Simulation summary

Compound & Symmetry & System & Method & Substitution energy [eV] \\
\hline
HfS2Se2Ta & C2/m & Br dopant on a S site, 1 in 12 & HSE06+D3(BJ) & -0.3 \\